{"compound": "Tl2HgGeTe4", "space_group": "I-42m", "method": "PBEsol", "full-QHA αV/3 at 300 K (PBEsol) [ppm/K]": 36.6, "degree of compensation of positive thermal expansion by NTE modes at T = 300 K, calculated with PBEsol [%]": 1}
{"compound": "rhombohedral Li₄B₃N₃Se₂", "space_group": "R32", "method": "PBEsol, fully quasi-harmonic", "full-QHA αV/3 at 300 K (PBEsol) [ppm/K]": 62.3}